Relaxed structures from a DFT study of these cases:
- a Ga vacancy with added 3 H near the interface of amorphous Al2O3 on amorphous InGaZnO4
- a Ga vacancy near the interface of amorphous Al2O3 on amorphous InGaZnO4

They can include metastable forms and reference structures, such as a clean host or a free molecule. Learned potentials proposed many of the starting structures, and made any amorphous part.

A periodic cell (Al52Ga19H3In20O158Zn20), relaxed in r2SCAN:
272
Lattice="11 0 0 0 11 0 0 0 25.6374" pbc="T T T"
Ga 8.37 3.687 0.237
O 7.588 9.456 0.267
O 0.288 9.9 0.276
In 2.604 3.93 0.497
Zn 3.571 0.487 0.649
Zn 6.882 0.201 0.66
O 5.778 7.165 0.79
O 9.014 5.248 1.126
Ga 5.74 5.269 1.077
In 10.959 6.108 1.111
In 3.62 7.476 1.084
In 9.42 9.062 1.081
O 5.841 3.187 1.197
O 1.406 7.684 1.165
O 3.883 5.34 1.384
O 3.102 2.154 1.632
O 9.075 2.6 1.609
Zn 10.973 2.869 1.605
O 3.356 9.804 1.645
O 0.433 0.958 1.772
Zn 1.485 9.608 1.845
O 0.937 4.439 2.151
O 5.82 0.228 2.364
O 8.829 10.542 2.548
Ga 5.794 2.052 2.564
O 9.621 7.491 2.561
O 6.447 5.487 2.904
Zn 8.501 5.721 2.957
Ga 10.395 0.294 3.117
O 4.338 7.666 3.101
Ga 2.826 1.957 3.407
Zn 8.804 2.831 3.477
O 0.404 9.691 3.492
In 4.309 9.848 3.517
O 1.077 6.693 3.709
O 7.135 2.028 3.857
O 4.586 2.646 3.886
Zn 4.98 4.631 3.871
Ga 1.351 4.857 3.908
Ga 10.742 7.939 3.954
Zn 2.904 7.079 4.233
In 7.429 10.858 4.177
O 2.941 0.35 4.26
O 1.645 2.986 4.335
O 9.383 4.451 4.301
In 6.094 7.267 4.263
O 3.232 5.146 4.534
O 6.079 9.319 4.458
O 10.092 1.42 4.553
Zn 1.588 10.109 5.004
O 7.932 6.815 5.119
O 2.957 8.782 5.104
Ga 5.71 2.34 5.455
Zn 10.98 3.001 5.515
O 6.243 4.128 5.542
O 8.754 10.089 5.647
O 0.832 4.889 5.839
O 10.661 8.092 5.754
O 6.469 0.777 5.919
In 8.353 4.905 6.048
O 5.043 6.797 6.093
In 2.713 3.938 6.238
In 9.814 0.57 6.641
O 4.106 2.343 6.568
In 8.701 8.207 6.644
Zn 0.355 6.526 6.697
O 0.857 10.692 6.705
Zn 2.697 0.842 6.92
In 3.839 8.241 6.918
O 1.4 2.477 7.05
O 9.544 2.791 6.97
Zn 5.602 5.24 7.055
O 4.083 10.327 7.255
O 9.509 6.197 7.385
O 1.753 7.646 7.634
In 6.378 10.755 7.666
O 6.999 8.712 7.822
O 3.925 4.566 7.944
Ga 0.787 9.245 7.876
O 7.295 4.62 7.989
O 8.387 0.454 8.22
Ga 4.315 2.595 8.496
In 7.997 2.615 8.535
O 10.068 8.95 8.496
O 6.017 1.923 8.582
In 0.224 3.087 8.657
O 3.211 1.114 8.966
O 4.141 8.265 9.045
O 10.896 1.049 9.087
Zn 8.794 5.502 9.055
Ga 3.801 10.197 9.152
H 6.357 5.411 9.353
O 1.879 9.736 9.388
In 6.195 8.113 9.649
O 9.507 3.789 9.656
Ga 3.968 5.182 9.732
O 5.666 6.007 9.699
Zn 2.17 7.654 9.681
O 5.589 10.47 9.678
Zn 1.542 0.64 9.906
O 1.633 3.901 9.968
Ga 9.856 7.922 10.059
In 9.374 0.114 10.151
O 8.229 6.986 10.178
O 4.344 3.408 10.257
O 0.338 6.914 10.35
Zn 6.032 1.268 10.5
O 7.95 1.669 10.539
O 2.984 6.287 10.755
O 9.508 9.336 11.218
Ga 2.817 3.083 11.282
O 2.192 1.389 11.59
In 1.023 5.301 11.575
O 6.366 8.839 11.64
In 9.221 2.838 11.716
H 7.306 9.075 11.713
O 3.38 10.009 11.783
H 3.047 10.943 11.805
O 10.209 0.87 12.033
Zn 7.691 6.306 12.076
O 5.292 1.271 12.249
O 0.128 3.404 12.35
O 8.399 4.594 12.419
Zn 5.218 10.33 12.464
O 2.79 4.374 12.558
Ga 0.822 1.258 12.829
Zn 3.986 5.943 12.759
O 5.913 6.442 13.002
Ga 9.752 9.01 13.053
Ga 2.264 9.095 13.092
O 8.318 7.845 13.229
O 0.511 8.274 13.294
O 3.41 7.737 13.405
O 0.238 5.597 13.531
O 7.963 2.141 13.607
Ga 6.054 2.133 13.652
O 1.547 10.704 13.724
Ga 6.52 8.09 13.787
O 6.109 3.924 13.959
Al 0.074 3.913 14.134
Al 7.936 4.106 14.053
O 6.266 9.973 14.057
O 0.559 2.095 14.431
O 9.606 10.117 14.508
Al 0.493 6.961 14.563
In 9.41 1.21 14.925
O 9.454 3.66 14.941
Al 5.773 5.434 15.008
O 7.613 5.609 15.029
O 4.002 5.651 14.993
Al 3.614 7.447 15.228
O 5.449 1.465 15.306
O 5.659 7.503 15.357
O 3.099 9.32 15.396
O 1.924 6.745 15.5
Al 1.749 10.49 15.477
O 10.137 7.334 15.607
Al 6.301 10.898 15.584
O 3.089 3.297 15.767
O 0.803 4.21 15.804
Al 2.509 5.014 15.921
Al 9.76 9.073 15.993
Al 1.421 2.475 16.131
O 7.894 0.388 16.218
Al 8.549 6.6 16.201
O 2.205 0.91 16.328
O 8.113 8.411 16.302
Al 4.652 2.778 16.377
O 0.404 9.751 16.386
O 5.713 4.23 16.573
O 10.509 1.909 16.686
O 5.557 9.8 16.721
Al 9.696 3.562 16.803
Al 6.429 8.178 16.956
Al 3.897 9.39 17.004
O 9.038 5.193 17.217
O 3.925 7.646 17.182
O 7.986 2.924 17.278
O 6.944 6.453 17.424
Al 7.193 4.564 17.542
O 2.476 5.266 17.722
Al 7.89 1.244 17.791
O 4.311 1.973 17.901
O 1.576 2.613 18.049
O 2.787 10.195 17.983
Al 0.997 9.632 18.119
Al 2.66 1.05 18.201
Al 2.781 6.91 18.328
O 10.35 3.559 18.543
O 1.369 7.947 18.476
O 6.464 0.612 18.598
O 10.226 9.151 18.644
Al 10.874 1.816 18.675
Al 1.233 4.335 18.686
O 6.749 8.571 18.696
O 9.259 0.854 18.843
O 0.856 0.259 18.868
O 0.189 5.748 19.056
Al 7.281 6.903 19.182
O 7.476 4.807 19.32
Al 9.464 5.078 19.251
Al 10.75 7.478 19.299
O 9.014 6.883 19.368
Al 5.12 1.598 19.475
Al 6.343 10.091 19.639
Al 9.411 10.303 19.708
O 3.403 0.973 19.938
O 3.498 6.753 19.931
O 4.698 9.389 19.939
O 2.019 4.206 20.332
O 5.953 2.952 20.409
O 6.013 6.502 20.379
O 0.468 1.956 20.474
O 7.902 10.007 20.52
Al 0.919 0.225 20.76
Al 6.205 4.746 20.775
O 5.734 0.504 20.911
Al 4.897 7.848 20.864
O 2.042 9.79 20.883
Al 3.726 10.495 20.928
O 9.734 4.707 20.981
O 0.122 7.56 21.029
Al 2.985 5.519 21.067
O 10.363 10.457 21.144
Al 1.361 3.02 21.486
Al 6.581 1.861 21.735
O 4.418 4.675 21.713
Al 0.035 5.818 21.78
Al 1.68 8.171 21.81
O 6.162 8.611 21.986
O 1.793 6.256 22.128
O 3.556 8.146 22.09
Al 7.591 9.536 22.191
O 8.252 2.317 22.281
O 7.205 4.87 22.33
O 2.736 2.459 22.529
Al 8.891 4.171 22.456
O 1.008 0.474 22.573
O 0.46 3.972 22.624
O 3.915 10.92 22.743
Al 4.164 3.418 22.935
Al 10.617 10.214 22.904
O 9.095 9.047 23.019
O 5.638 2.443 23.13
O 9.829 5.987 23.087
O 7.133 0.053 23.178
Al 2.505 0.842 23.309
O 0.796 8.861 23.319
Al 4.188 7.921 23.689
Al 5.394 10.778 23.734
Al 8.451 1.322 23.776
Al 6.61 5.756 23.753
O 5.056 6.446 23.836
Al 9.296 7.455 23.799
O 9.961 0.451 24.204
O 9.334 3.671 24.224
Al 0.114 3.913 24.311
O 7.625 7.128 24.3
O 5.299 9.153 24.46
O 4.084 3.484 24.707
O 2.845 8.027 24.817
O 2.155 0.505 24.969
Al 5.736 2.652 25.027
Al 1.07 8.383 25.039
O 6.713 4.563 25.125
O 5.204 0.815 25.206
O 7.511 1.921 25.182
O 1.045 5.11 25.206
O 0.571 2.544 25.339
O 10.292 7.651 25.268
Al 6.558 8.184 25.257
Al 0.437 0.723 25.492

A periodic cell (Al52Ga19H3In20O158Zn20), relaxed in r2SCAN:
272
Lattice="11 0 0 0 11 0 0 0 25.6374" pbc="T T T"
Ga 8.365 3.68 0.235
O 7.587 9.447 0.277
O 0.285 9.897 0.29
In 2.603 3.92 0.498
Zn 3.572 0.472 0.643
Zn 6.87 0.192 0.651
O 5.775 7.16 0.802
O 9.01 5.243 1.123
Ga 5.737 5.262 1.082
In 10.954 6.101 1.107
In 3.612 7.465 1.095
In 9.416 9.05 1.098
O 5.845 3.179 1.205
O 1.398 7.674 1.173
O 3.88 5.329 1.392
O 3.103 2.144 1.628
O 9.064 2.597 1.619
Zn 10.962 2.864 1.613
O 3.354 9.787 1.64
O 0.429 0.954 1.787
Zn 1.483 9.593 1.857
O 0.927 4.436 2.162
O 5.814 0.217 2.357
Ga 5.792 2.037 2.568
O 9.623 7.475 2.582
O 8.836 10.519 2.58
O 6.442 5.477 2.918
Zn 8.498 5.699 2.953
Ga 10.402 0.281 3.136
O 4.321 7.652 3.119
Ga 2.822 1.941 3.401
Zn 8.791 2.808 3.488
O 0.412 9.677 3.514
In 4.317 9.833 3.51
O 1.086 6.69 3.748
O 7.123 2.001 3.879
O 4.581 2.629 3.893
Zn 4.976 4.612 3.882
Ga 1.351 4.848 3.914
Ga 10.741 7.928 3.981
O 2.946 0.327 4.234
In 7.436 10.839 4.208
O 1.643 2.964 4.341
O 9.354 4.436 4.308
Zn 2.909 7.076 4.291
In 6.083 7.252 4.277
O 3.228 5.13 4.549
O 6.084 9.302 4.454
O 10.079 1.395 4.577
Zn 1.613 10.104 5.013
O 7.904 6.808 5.17
O 2.983 8.78 5.158
Ga 5.7 2.305 5.464
Zn 10.967 2.972 5.519
O 6.225 4.098 5.566
O 8.733 10.065 5.7
O 0.814 4.849 5.839
O 10.648 8.074 5.785
O 6.441 0.738 5.944
In 8.332 4.891 6.058
O 5.027 6.781 6.111
In 2.702 3.905 6.234
O 4.081 2.303 6.575
In 9.806 0.536 6.69
Zn 0.336 6.485 6.696
In 8.668 8.185 6.701
O 0.861 10.666 6.718
Zn 2.676 0.797 6.99
O 9.533 2.757 6.989
In 3.853 8.223 6.983
O 1.393 2.459 7.082
Zn 5.595 5.231 7.071
O 9.499 6.155 7.396
O 4.075 10.301 7.351
O 1.76 7.574 7.642
In 6.347 10.718 7.707
Ga 0.775 9.168 7.834
O 6.959 8.677 7.925
O 3.908 4.545 7.956
O 7.277 4.601 8.013
O 8.354 0.428 8.258
Ga 4.303 2.563 8.483
In 7.983 2.602 8.541
O 10.051 8.898 8.456
O 6.002 1.9 8.583
In 0.205 3.065 8.665
O 3.181 1.109 9.024
O 10.833 1.04 9.102
Zn 8.765 5.499 9.07
O 4.091 8.219 9.133
Ga 3.771 10.154 9.262
H 6.348 5.42 9.39
O 1.828 9.691 9.363
O 9.518 3.795 9.669
Ga 3.993 5.154 9.739
O 5.652 6.011 9.734
Zn 2.193 7.603 9.705
O 5.572 10.468 9.742
In 6.194 8.167 9.836
Zn 1.471 0.558 9.882
O 1.641 3.871 10.009
Ga 9.865 7.925 10.048
In 9.311 0.115 10.197
O 8.264 6.975 10.218
O 4.35 3.376 10.251
O 0.359 6.898 10.299
Zn 6.004 1.294 10.514
O 7.92 1.698 10.555
O 2.958 6.144 10.87
Ga 2.822 2.964 11.204
O 9.671 9.353 11.2
In 0.907 5.28 11.506
O 2.108 1.343 11.569
In 9.209 2.85 11.728
O 3.305 10.027 11.678
H 2.981 10.961 11.749
O 6.074 8.71 11.79
O 10.168 0.904 12.079
Zn 7.723 6.328 12.112
O 5.215 1.302 12.242
O 0.119 3.464 12.33
O 8.43 4.61 12.439
Zn 5.244 10.338 12.367
O 3.025 4.146 12.644
Zn 4.052 6.115 12.648
Ga 0.799 1.202 12.863
Ga 9.72 9.011 13.036
Ga 2.23 9.118 13.014
O 5.936 6.338 13.059
O 8.332 7.834 13.251
O 0.506 8.285 13.26
O 3.367 7.777 13.39
H 3.137 3.759 13.535
O 0.433 5.597 13.528
Ga 6.047 2.108 13.645
O 7.957 2.144 13.605
Ga 6.485 8.203 13.609
O 1.569 10.703 13.741
O 6.108 3.897 13.95
O 6.289 10.09 14.036
Al 0.089 3.937 14.136
Al 7.928 4.092 14.058
O 0.64 2.165 14.395
Al 0.553 6.999 14.549
O 9.64 10.134 14.493
In 9.385 1.211 14.925
O 9.475 3.669 14.916
Al 5.786 5.503 14.872
O 3.996 5.687 14.941
O 7.625 5.592 15.028
Al 3.652 7.494 15.211
O 5.438 1.497 15.315
O 5.672 7.586 15.265
O 3.149 9.34 15.411
O 1.952 6.805 15.54
Al 1.798 10.488 15.494
O 10.163 7.334 15.556
Al 6.297 10.934 15.576
O 3.097 3.341 15.669
O 0.806 4.245 15.821
Al 2.518 5.073 15.933
Al 9.795 9.074 15.964
Al 1.424 2.498 16.114
O 7.892 0.415 16.22
Al 8.564 6.619 16.162
O 2.222 0.94 16.311
O 8.16 8.427 16.301
Al 4.661 2.827 16.355
O 0.434 9.75 16.379
O 10.525 1.927 16.648
O 5.701 4.269 16.55
O 5.581 9.832 16.724
Al 9.711 3.589 16.785
Al 6.454 8.208 16.901
Al 3.933 9.402 17.02
O 7.997 2.954 17.246
O 9.057 5.222 17.197
O 3.975 7.656 17.186
O 6.954 6.487 17.386
Al 7.188 4.603 17.491
O 2.504 5.279 17.727
Al 7.893 1.28 17.782
O 4.305 2.025 17.883
O 1.586 2.639 18.026
O 2.801 10.219 17.968
Al 1.014 9.644 18.119
Al 2.671 1.075 18.184
Al 2.813 6.93 18.324
O 10.355 3.57 18.527
O 1.395 7.961 18.476
O 6.466 0.651 18.591
O 10.251 9.169 18.647
Al 10.883 1.831 18.665
Al 1.24 4.355 18.678
O 6.763 8.601 18.663
O 9.267 0.873 18.826
O 0.869 0.279 18.854
O 0.193 5.764 19.036
Al 7.287 6.933 19.147
Al 9.462 5.1 19.228
O 7.477 4.833 19.282
Al 10.761 7.494 19.289
O 9.021 6.905 19.357
Al 5.124 1.635 19.457
Al 6.35 10.112 19.61
Al 9.415 10.319 19.697
O 3.413 0.999 19.918
O 3.51 6.768 19.935
O 4.71 9.405 19.933
O 2.017 4.223 20.329
O 5.963 2.978 20.4
O 6.031 6.53 20.364
O 0.476 1.97 20.461
O 7.902 10.026 20.508
Al 0.926 0.238 20.751
Al 6.223 4.773 20.753
O 5.728 0.528 20.902
Al 4.905 7.865 20.865
O 2.059 9.811 20.878
Al 3.747 10.528 20.917
O 9.737 4.724 20.963
O 0.134 7.574 21.02
Al 2.989 5.533 21.066
O 10.367 10.472 21.135
Al 1.361 3.034 21.482
Al 6.58 1.884 21.725
O 4.423 4.692 21.712
Al 0.035 5.835 21.768
Al 1.69 8.186 21.806
O 6.159 8.63 21.997
O 1.792 6.262 22.128
O 3.56 8.15 22.094
Al 7.594 9.547 22.179
O 8.255 2.324 22.277
O 7.214 4.883 22.32
Al 8.905 4.185 22.448
O 2.736 2.472 22.526
O 1.009 0.487 22.566
O 0.443 3.969 22.622
O 3.918 10.933 22.738
Al 4.167 3.433 22.932
Al 10.62 10.223 22.895
O 9.097 9.052 23.008
O 5.641 2.459 23.126
O 9.828 5.998 23.075
O 7.136 0.054 23.178
Al 2.505 0.851 23.306
O 0.8 8.873 23.319
Al 4.184 7.919 23.695
Al 5.397 10.771 23.727
Al 8.449 1.323 23.77
Al 6.613 5.755 23.752
O 5.062 6.45 23.846
Al 9.292 7.462 23.795
O 9.962 0.452 24.202
O 9.331 3.682 24.225
Al 0.112 3.905 24.312
O 7.626 7.127 24.305
O 5.293 9.153 24.47
O 4.083 3.484 24.707
O 2.838 8.017 24.823
O 2.151 0.504 24.966
Al 5.736 2.652 25.024
Al 1.066 8.384 25.04
O 6.708 4.56 25.126
O 5.203 0.814 25.198
O 7.512 1.92 25.179
O 1.045 5.1 25.209
O 0.562 2.538 25.349
O 10.289 7.652 25.268
Al 6.552 8.177 25.262
Al 0.434 0.717 25.498

A periodic cell (Al52Ga19H3In20O158Zn20), relaxed in r2SCAN:
272
Lattice="11 0 0 0 11 0 0 0 25.6374" pbc="T T T"
Ga 8.365 3.71 0.234
O 7.579 9.45 0.247
O 0.285 9.894 0.269
In 2.6 3.92 0.481
Zn 3.57 0.474 0.64
Zn 6.912 0.21 0.68
O 5.755 7.163 0.786
Ga 5.719 5.262 1.096
O 8.984 5.277 1.137
In 10.941 6.109 1.144
In 3.594 7.463 1.097
In 9.407 9.05 1.073
O 5.836 3.188 1.196
O 1.386 7.679 1.176
O 3.86 5.337 1.361
O 3.102 2.154 1.617
O 9.073 2.623 1.6
Zn 10.972 2.87 1.603
O 3.339 9.776 1.612
O 0.424 0.955 1.749
Zn 1.462 9.599 1.862
O 0.914 4.442 2.184
O 5.804 0.236 2.365
O 8.779 10.575 2.481
Ga 5.753 2.067 2.575
O 9.596 7.517 2.593
O 6.394 5.492 2.93
Zn 8.448 5.762 2.967
Ga 10.352 0.296 3.066
O 4.259 7.644 3.137
Ga 2.798 1.961 3.391
Zn 8.761 2.863 3.461
O 0.363 9.707 3.507
In 4.254 9.824 3.503
O 1.012 6.7 3.771
O 7.1 2.043 3.863
O 4.547 2.638 3.906
Ga 1.317 4.855 3.944
Zn 4.956 4.633 3.959
Ga 10.695 7.972 4.013
In 7.346 10.852 4.121
O 2.892 0.319 4.155
O 9.296 4.482 4.31
Zn 2.834 7.091 4.311
In 5.999 7.259 4.332
O 1.623 2.959 4.358
O 10.055 1.45 4.478
O 6.005 9.319 4.468
O 3.181 5.146 4.566
Zn 1.57 10.179 5.019
O 7.865 6.838 5.123
O 2.906 8.806 5.169
Ga 5.671 2.329 5.49
O 8.709 10.013 5.51
Zn 10.965 2.98 5.562
O 6.13 4.141 5.607
O 10.624 8.105 5.832
O 6.481 0.776 5.938
O 0.79 4.834 5.858
In 8.241 4.92 6.037
In 2.692 3.852 6.239
O 4.997 6.799 6.19
In 9.685 0.561 6.448
O 4.078 2.23 6.604
Zn 0.278 6.457 6.72
In 8.607 8.205 6.659
O 0.728 10.711 6.695
O 9.556 2.704 6.97
In 3.768 8.245 7.001
Zn 2.616 0.777 7.13
O 1.378 2.413 7.117
Zn 5.566 5.295 7.282
O 9.42 6.219 7.393
O 4.043 10.306 7.406
O 1.669 7.587 7.641
In 6.229 10.744 7.684
Ga 0.666 9.182 7.771
O 3.86 4.463 7.915
O 6.936 8.729 7.882
O 7.302 4.554 7.961
O 8.355 0.441 8.101
Ga 4.311 2.527 8.522
In 8.011 2.588 8.519
O 9.948 9.006 8.521
O 6.028 1.872 8.646
In 0.25 3.091 8.733
O 3.215 1.07 9.093
Zn 8.696 5.494 9.056
O 4.044 8.238 9.122
O 1.707 9.713 9.276
Ga 3.719 10.122 9.415
O 10.889 1.226 9.608
O 9.458 3.782 9.644
O 5.394 5.99 9.587
O 1.632 4.342 9.669
Ga 3.475 4.994 9.681
Zn 2.061 7.685 9.694
In 6.147 8.098 9.732
O 5.606 10.425 9.79
H 6.006 5.317 9.913
In 9.32 10.95 9.887
Zn 1.58 0.511 10.112
Ga 9.823 7.944 10.092
O 4.306 3.402 10.236
O 8.189 7.013 10.197
O 0.29 6.947 10.386
Zn 6.138 1.163 10.539
O 8.029 1.515 10.566
O 2.924 6.306 10.875
O 9.702 9.439 11.214
O 3.202 9.953 11.425
In 1.045 5.273 11.508
O 2.096 1.568 11.612
Ga 3.566 2.6 11.714
In 9.258 2.775 11.704
O 5.747 8.57 11.74
Zn 4.357 6.942 12.036
Zn 7.851 6.301 12.099
O 5.072 1.498 12.208
O 0.054 3.588 12.273
Zn 4.918 10.293 12.297
O 8.265 4.496 12.366
O 10.152 1.027 12.734
O 3.171 4.098 12.676
Ga 2.214 9.204 12.838
O 5.985 6.353 12.881
Ga 0.949 1.309 12.981
Ga 9.776 9.076 13.043
O 8.322 7.922 13.116
O 0.536 8.334 13.236
O 3.355 7.881 13.403
Ga 6.532 8.33 13.496
O 7.811 2.163 13.625
H 3.199 3.967 13.637
O 0.632 5.618 13.555
Ga 5.973 2.172 13.706
O 1.669 10.732 13.768
O 6.187 10.209 13.851
Al 7.906 4.049 14.047
O 6.041 3.933 14.149
Al 0.171 3.991 14.103
O 1.087 2.471 14.342
Al 5.793 5.715 14.543
Al 0.643 7.049 14.524
O 9.6 10.03 14.577
In 9.365 1.147 14.773
O 9.524 3.683 14.802
O 7.608 5.62 14.943
O 5.746 7.651 15.118
O 4.14 5.739 15.213
Al 3.684 7.537 15.199
O 5.346 1.46 15.315
O 10.201 7.293 15.497
O 3.237 9.347 15.484
Al 1.874 10.465 15.508
Al 6.277 10.916 15.489
O 2.008 6.844 15.57
O 3.118 3.41 15.799
O 0.749 4.298 15.969
Al 2.531 5.127 15.998
Al 9.846 9.006 16.02
O 7.853 0.423 16.119
Al 1.456 2.519 16.119
Al 8.604 6.573 16.085
O 2.25 0.939 16.331
O 8.196 8.337 16.328
Al 4.565 2.667 16.425
O 0.507 9.688 16.369
O 10.571 1.905 16.48
Al 9.829 3.601 16.677
O 5.65 9.805 16.671
Al 6.465 8.151 16.88
O 5.608 4.069 17.027
H 5.042 4.858 17.029
O 8.021 2.934 17.134
O 9.059 5.195 17.129
Al 4.008 9.413 17.078
O 4.106 7.67 17.243
O 6.89 6.395 17.38
Al 7.309 4.551 17.547
Al 7.905 1.258 17.698
O 2.591 5.297 17.785
O 4.268 1.87 17.931
O 1.582 2.618 18.047
O 2.827 10.189 18.003
Al 1.053 9.607 18.112
Al 2.641 1.02 18.231
Al 2.893 6.957 18.353
O 10.324 3.522 18.482
O 1.437 7.931 18.488
O 6.5 0.636 18.57
O 6.787 8.566 18.638
O 10.271 9.127 18.595
O 9.294 0.834 18.734
Al 10.89 1.82 18.663
Al 1.273 4.35 18.652
O 0.879 0.257 18.84
O 0.193 5.726 18.958
Al 7.307 6.907 19.125
Al 9.497 5.051 19.242
O 7.564 4.765 19.311
O 9.041 6.865 19.33
Al 10.785 7.448 19.265
Al 5.13 1.571 19.492
Al 6.384 10.088 19.59
Al 9.444 10.297 19.65
O 4.735 9.38 19.909
O 3.389 0.952 19.986
O 3.547 6.765 19.971
O 2.009 4.23 20.33
O 6.053 6.477 20.327
O 5.97 2.942 20.4
O 0.476 1.954 20.456
O 7.939 10.013 20.475
Al 0.952 0.221 20.741
Al 6.246 4.732 20.754
O 5.767 0.49 20.89
Al 4.946 7.836 20.857
O 2.048 9.764 20.858
Al 3.74 10.45 20.935
O 9.794 4.696 20.971
O 0.165 7.515 20.995
Al 3.01 5.514 21.078
O 10.388 10.449 21.098
Al 1.363 3.024 21.476
Al 6.603 1.847 21.73
O 4.441 4.661 21.701
Al 0.074 5.808 21.801
Al 1.702 8.164 21.801
O 6.218 8.585 21.942
O 3.59 8.192 22.081
O 1.835 6.261 22.154
Al 7.617 9.543 22.151
O 8.272 2.321 22.273
O 7.228 4.873 22.317
Al 8.915 4.183 22.448
O 1.028 0.462 22.547
O 2.741 2.46 22.513
O 0.486 3.979 22.636
O 3.935 10.923 22.736
Al 4.179 3.405 22.923
Al 10.63 10.21 22.872
O 9.111 9.046 22.991
O 5.651 2.429 23.122
O 9.835 5.992 23.071
O 7.145 0.055 23.152
Al 2.519 0.842 23.293
O 0.8 8.851 23.302
Al 6.612 5.75 23.744
Al 4.175 7.913 23.691
Al 5.409 10.78 23.737
Al 8.462 1.323 23.77
O 5.058 6.444 23.803
Al 9.292 7.457 23.789
O 9.977 0.451 24.177
O 9.339 3.686 24.223
Al 0.117 3.915 24.32
O 7.624 7.123 24.295
O 5.301 9.143 24.431
O 4.088 3.471 24.694
O 2.83 8.005 24.815
O 2.159 0.503 24.951
Al 5.742 2.647 25.025
Al 1.06 8.375 25.036
O 6.706 4.561 25.12
O 5.215 0.808 25.21
O 7.521 1.918 25.175
O 1.028 5.112 25.23
Al 6.547 8.175 25.25
O 0.579 2.542 25.335
O 10.285 7.646 25.262
Al 0.443 0.716 25.479
